With r2SCAN meta-GGA, we obtain for vanadium replacing Mg (4-fold site) in Mg3Nb6O11 in #164 (substitution level 1/6) a cell length a of 6.046 angstrom, a c-axis lattice parameter of 7.465 angstrom, an average bond length at the dopant site (4 nearest neighbors) of 1.934 angstrom and an atomic volume change ΔΩ/Ω_0 of -0.115 %. With HSE06 hybrid DFT, we obtain for the (100) surface plane of Na2BaSiSe4 in #121 (3.7 Å thin film) an electron affinity (EA) of 3.33 eV. Calculations on In replacing Pd (InPd) (site 1 of 3) in La2Pd4Ge3Si in #115 (substitution level 1/16) with optB88-vdW (remark: doubtful: it includes the strain energy of another functional's geometry) yield a substitution energy of 0.77 eV. Calculations on Zr4Ta4Rh in I4/mmm with HSE12s yield an average volume per atom of 19.3 A^3/atom. With optB86b-vdW, we obtain for the (001) surface plane of Sn2HgBi2 in #2 (11.5 Å thin film) a vacuum work function of 4.23 eV. With DFT (PBEsol), we obtain for the neutral Bi vacancy (VBi) (site 1 of 2) in BaBiO3 in #146 (30-site supercell) a mean outward relaxation of the nearest neighbours around the defect of 0.186 angstrom and a maximum displacement of a host atom from its unrelaxed position of 1.103 angstrom. Calculations on Au replacing Ru (AuRu) in ScRuAl5 in #123 (substitution level 1/4) with PBEsol+DMFT yield a largest long-lived d-shell local moment in the paramagnetic state of 0.051 μ_B and a largest unscreened (instantaneous) d-shell local moment of 1.343 μ_B. Calculations on In substituting for Al in YPt4Ga2Al in R-3m (1 in 4) with DFT-LDA (remark: doubtful: it includes the strain energy of another functional's geometry) yield a substitution energy of 2.13 eV. With HSE06 hybrid DFT, we obtain for the neutral Ta vacancy (VTa) (next to 4 Mo and 4 Ta) in Ta3Mo5 in #160 (Ta-rich case, periodic cell with 32 atoms) (remark: doubtful: it includes the strain energy of another functional's geometry) a formation enthalpy of 3.82 eV. With r2SCAN+SOC, we obtain for a neutral Al-on-In antisite in In4Ga3AlSe8 in P-42m (32-atom cell) a density of states N(E) averaged over approximately E_F ± 0.4 eV of 0.112 states/eV per atom. With r2SCAN meta-GGA, we obtain for the (110) surface plane of In2AsBi in #122 (4.6 Å thin film) a surface energy per unit area of 0.34 J/m². With r2SCAN meta-GGA, we obtain for Nb4VRu in Cmmm a density ρ of 8.847 g/cm³, a mean nearest-neighbour (NN) spacing of 2.690 angstrom, a cell length a of 4.565 angstrom, a lattice parameter b of 13.49 angstrom, a c-axis lattice parameter of 3.192 angstrom and a mean bond length at the Nb site for 8-fold coordination of 2.789 angstrom.